DFT results

SiC in P3m1, +3% strain along [0001], no Poisson relaxation
functional: PET-OMat-S (machine-learned potential)
energy relative to the unstrained structure: 14.63 meV atom⁻¹
σ (uniaxial, tension positive): 14.52 GPa

KSrCO3F in P-6m2, +1.5% uniaxial strain along [0001]
functional: LDA
energy relative to the unstrained structure: 1.352 meV atom⁻¹
σ (uniaxial, tension positive): 1.883 GPa

PtS2 in P-3m1, +2% strain applied along the [1-100] axis
functional: PBE+D3(BJ)
energy relative to the unstrained structure: 3.748 meV atom⁻¹
σ (uniaxial, tension positive): 3.554 GPa

MoWTe4 in P-6m2, (0001) biaxial strain, ε = +2%
functional: optB88-vdW
energy relative to the unstrained structure: 9.288 meV atom⁻¹
half-trace of the in-plane stress tensor (compression negative): 2.709 GPa

AlInSc2N4 in I-4m2, (100) biaxial strain, ε = +1.6%
functional: PBEsol
energy relative to the unstrained structure: 6.344 meV atom⁻¹
half-trace of the in-plane stress tensor (compression negative): 5.756 GPa

CuMgP in Pnma, (100) biaxial strain, ε = -1%
functional: PBEsol
energy relative to the unstrained structure: 2.202 meV atom⁻¹
half-trace of the in-plane stress tensor (compression negative): -2.381 GPa

SnMg2SiO6 in R3, +2.25% biaxial strain in (10-10), no Poisson relaxation
functional: rigid-ion Morse (force field)
energy relative to the unstrained structure: 10.74 meV atom⁻¹
half-trace of the in-plane stress tensor (compression negative): 6.796 GPa

D022 Pt3V, -2% strain applied along the [110] axis
functional: PET-OMat-S (machine-learned potential)
energy relative to the unstrained structure: 6.016 meV atom⁻¹
σ (uniaxial, tension positive): -6.748 GPa

Ge2STe in Cm, -2.25% biaxial strain in (100), no Poisson relaxation
functional: LDA
energy relative to the unstrained structure: 10.83 meV atom⁻¹
half-trace of the in-plane stress tensor (compression negative): -3.525 GPa

Ga4In3P7 in R3m, (0001) biaxial strain, ε = -1.5%
functional: PET-OMat-S (machine-learned potential)
energy relative to the unstrained structure: 4.954 meV atom⁻¹
half-trace of the in-plane stress tensor (compression negative): -2.304 GPa

SnGe3Se4 in Cm, strained +4.5% in shear between [001] and [010]
functional: rev-vdW-DF2
energy relative to the unstrained structure: 7.168 meV atom⁻¹
shearing stress: 2.014 GPa

Fe3Pt2Ni3 in P4mm, -4.5% uniaxial strain along [110]
functional: EAM (force field)
energy relative to the unstrained structure: 11.91 meV atom⁻¹
σ (uniaxial, tension positive): -8.418 GPa

MoW3S3Se5 in P3m1, -3.6% biaxial strain in (0001), no Poisson relaxation
functional: PBE+D3(BJ)
energy relative to the unstrained structure: 43.64 meV atom⁻¹
half-trace of the in-plane stress tensor (compression negative): -10.95 GPa

PtNiPdFe in P4/mmm, (001) biaxial strain, ε = +2.4%
functional: EAM (force field)
energy relative to the unstrained structure: 5.513 meV atom⁻¹
half-trace of the in-plane stress tensor (compression negative): 2.534 GPa

CsSi in I4_1/acd, +2.25% biaxial strain in (100), no Poisson relaxation
functional: MACE-MPA-0 (machine-learned potential)
energy relative to the unstrained structure: 3.939 meV atom⁻¹
half-trace of the in-plane stress tensor (compression negative): 0.689 GPa

Mn2O3 in Ia-3, +0.75% strain applied along the [001] axis
functional: MACE-MPA-0 (machine-learned potential)
energy relative to the unstrained structure: 0.238 meV atom⁻¹
σ (uniaxial, tension positive): 1.038 GPa

orthorhombic perovskite ScLaO3, (001) biaxial strain, ε = +2%
functional: PET-OMat-S (machine-learned potential)
energy relative to the unstrained structure: 8.165 meV atom⁻¹
half-trace of the in-plane stress tensor (compression negative): 4.530 GPa

In2Cu2S3Se in C2, +1% strain applied along the [010] axis
functional: r2SCAN
energy relative to the unstrained structure: 0.298 meV atom⁻¹
σ (uniaxial, tension positive): 0.441 GPa

GaAlIn2O6 in R3, strained +1.5% in shear between [1-100] and [0001]
functional: MACE-MPA-0 (machine-learned potential)
energy relative to the unstrained structure: 0.560 meV atom⁻¹
shearing stress: 1.085 GPa

c-BN, (001) biaxial strain, ε = +2%
functional: r2SCAN
energy relative to the unstrained structure: 12.63 meV atom⁻¹
half-trace of the in-plane stress tensor (compression negative): 17.13 GPa

β′-ZnAg, +0.75% strain applied along the [110] axis
functional: PBE
remark: doubtful: the k-mesh, or the interpolation on it, may be too coarse
energy relative to the unstrained structure: -1.217 meV atom⁻¹
σ (uniaxial, tension positive): -0.925 GPa

2H-WSSe, (0001) biaxial strain, ε = +1%
functional: GFN1-xTB (tight binding)
remark: doubtful: it relaxed to a cell whose proportions differ from the given one's by over 8%
energy relative to the unstrained structure: 2.414 meV atom⁻¹
half-trace of the in-plane stress tensor (compression negative): 2.121 GPa

Sn3S5Se in P3m1, (0001) biaxial strain, ε = -0.75%
functional: PET-OMat-S+D3(BJ) (machine-learned potential)
energy relative to the unstrained structure: 1.117 meV atom⁻¹
half-trace of the in-plane stress tensor (compression negative): -1.044 GPa

Pd2La in P6/mmm, +2% biaxial strain in (0001), no Poisson relaxation
functional: PET-OMat-S (machine-learned potential)
energy relative to the unstrained structure: 12.21 meV atom⁻¹
half-trace of the in-plane stress tensor (compression negative): 4.071 GPa

Ge4Si in Imma, (010) biaxial strain, ε = -1%
functional: PBE
energy relative to the unstrained structure: 2.289 meV atom⁻¹
half-trace of the in-plane stress tensor (compression negative): -1.593 GPa

Ni5CoFeMn in Pmm2, +1% biaxial strain in (001), no Poisson relaxation
functional: MEAM (force field)
energy relative to the unstrained structure: 2.787 meV atom⁻¹
half-trace of the in-plane stress tensor (compression negative): 3.868 GPa

Co3Al2GeO8 in Imm2, -0.75% uniaxial strain along [100]
functional: rigid-ion Morse (force field)
energy relative to the unstrained structure: 0.369 meV atom⁻¹
σ (uniaxial, tension positive): -1.623 GPa

SnSiGeO6 in P1, (001) biaxial strain, ε = -4.5%
functional: r2SCAN
energy relative to the unstrained structure: 11.95 meV atom⁻¹
half-trace of the in-plane stress tensor (compression negative): -3.179 GPa

β-Si3N4, (0001) biaxial strain, ε = -2.4%
functional: PBEsol
energy relative to the unstrained structure: 21.42 meV atom⁻¹
half-trace of the in-plane stress tensor (compression negative): -13.71 GPa

Sb2Te3 in R-3m, (0001) biaxial strain, ε = +1%
functional: PBEsol+D3
energy relative to the unstrained structure: 1.310 meV atom⁻¹
half-trace of the in-plane stress tensor (compression negative): 0.756 GPa

Co2Nb in Fd-3m, (111) biaxial strain, ε = -0.5%
functional: PET-OMat-S (machine-learned potential)
energy relative to the unstrained structure: 0.814 meV atom⁻¹
half-trace of the in-plane stress tensor (compression negative): -2.126 GPa

β-V2Mn2O7, +3% strain applied along the [100] axis
functional: r2SCAN
remark: doubtful
energy relative to the unstrained structure: 2.196 meV atom⁻¹